Calculated properties

Si dangling bond (backed by two O and one Ge) near the interface of SiO2 on Ge(001), 1.1 Å into the amorphous SiO2 from interface 2, total charge 0, reaction: Si• + HF → Si-F + H by HISS (remark: one path at one site in one model; the released atom ends up bonded, not free; not checked against measurements) => initial-state energy relative to the isolated neutral dangling bond and gas-phase HF -0.18 eV, transition-state energy relative to the isolated neutral dangling bond and gas-phase HF 0.11 eV, reaction energy referenced to isolated reactants, with the products fully separated -0.65 eV
Si dangling bond (backed by two Si and one O) near the interface of SiO2 on Si(001) (model 3), 0.7 Å into the Si from interface 2, total charge 0, reaction: Si• + HF → Si-F + H by DFT-r2SCAN (remark: one path at one site in one model; the released atom ends up bonded, not free; not checked against measurements) => initial-state energy relative to the isolated neutral dangling bond and gas-phase HF 0.27 eV, FS energy referenced to the separated reactants, neutral dangling bond and gas-phase HF -0.65 eV, reaction energy referenced to isolated reactants, with the products fully separated 0.16 eV
SiO2/Si0.75Ge0.25(001) strained to Si, Si dangling bond (backed by two Si and one Ge, a centre of the Pb family) near the interface, 0.9 Å into the Si0.75Ge0.25 from interface 1, total charge 0, reaction: Si• + HF → Si-F + H by LC-ωPBE (remark: one path at one site in one model; the released atom ends up bonded, not free; not checked against measurements) => initial-state energy relative to the isolated neutral dangling bond and gas-phase HF -0.19 eV, transition-state energy relative to the isolated neutral dangling bond and gas-phase HF 1.56 eV, reaction energy referenced to isolated reactants, with the products fully separated 0.16 eV
C₃≡Si• defect near the nitrided SiO2/4H-SiC interface on the (0001) and (000-1) faces, 0.7 Å into the 4H-SiC from interface 1, the Si face, (0001), of 4H-SiC against nitrided SiO2, total charge 0, reaction: Si• + HF → Si-F + H by HISS (remark: one path at one site in one model; the reactants have a lower arrangement; not checked against measurements) => initial-state energy relative to the isolated neutral dangling bond and gas-phase HF 0.16 eV
a Si dangling bond (backed by three Si) near the interface of Si2N2O on Si(001), 1.0 Å into the Si from interface 2, total charge 0, reaction: Si• + HF → Si-F + H by DFT-HSE06 (remark: one path at one site in one model; the released atom ends up bonded, not free; an end point may not be fully relaxed; not checked against measurements) => initial-state energy relative to the isolated neutral dangling bond and gas-phase HF 0.49 eV, FS energy referenced to the separated reactants, neutral dangling bond and gas-phase HF 0.04 eV, reaction energy referenced to isolated reactants, with the products fully separated 0.61 eV
near-interface Si dangling bond (back bonds: 2 Si, 1 O) in HfSiO4 on Si(001), 0.6 Å into the Si from interface 2, the lower (001) face of Si against HfSiO4, total charge 0, reaction: Si• + HF → Si-F + H by r2SCAN+rVV10 (remark: one path at one site in one model; the released atom ends up bonded, not free; not checked against measurements) => initial-state energy relative to the isolated neutral dangling bond and gas-phase HF -0.51 eV, FS energy referenced to the separated reactants, neutral dangling bond and gas-phase HF -1.20 eV, reaction energy referenced to isolated reactants, with the products fully separated -0.17 eV
dangling bond of N3≡Si• type near the Si3N4 interface with both polar faces of GaN, 1.0 Å into the amorphous Si3N4 from interface 2, the N face, (000-1), of GaN against Si3N4, total charge 0, reaction: Si• + HF → Si-F + H by DFT-HSE06 (remark: one path at one site in one model; the released atom ends up bonded, not free; not checked against measurements) => initial-state energy relative to the isolated neutral dangling bond and gas-phase HF -0.09 eV, transition-state energy relative to the isolated neutral dangling bond and gas-phase HF 0.18 eV, reaction energy referenced to isolated reactants, with the products fully separated -0.65 eV
Ge dangling bond backed by two O and one Ge near the GeO2/Ge(001) interface (model 2), 1.1 Å into the amorphous GeO2 from interface 1, total charge 0, reaction: Ge• + HF → Ge-F + H by r2SCAN+rVV10 (remark: one path at one site in one model; an end point may not be fully relaxed; the path dips below its start; not checked against measurements) => initial-state energy relative to the isolated neutral dangling bond and gas-phase HF -0.41 eV
Si₂Ge≡Si• defect at the SiO2/Si0.5Ge0.5(001) interface, Si0.5Ge0.5 pseudomorphic to Si, 0.8 Å into the Si0.5Ge0.5 from interface 2, total charge 0, reaction: Si• + HF → Si-F + H by LC-ωPBE (remark: one path at one site in one model; the bonds that change differ from those named; the released atom ends up bonded, not free; not checked against measurements) => initial-state energy relative to the isolated neutral dangling bond and gas-phase HF 0.05 eV, transition-state energy relative to the isolated neutral dangling bond and gas-phase HF 1.41 eV, FS energy referenced to the separated reactants, neutral dangling bond and gas-phase HF -0.55 eV, reaction energy referenced to isolated reactants, with the products fully separated 0.26 eV